r2SCAN gives Bi diffusion along the coincidence-site-lattice interface between Rh(111) and O-terminated α-quartz SiO2(0001) (matched at 13:4 surface cells, rotated by 13.9°, SiO2 strained by -1.5% and -1.5%) (remark: this method missed its lab check; an idealized interface; metastable, as the host can rebuild around the defect; the defect probably lies lower away from the interface) an energy of the Bi interstitial/interstitialcy relative to the lowest-energy Bi configuration there of 1.28 eV.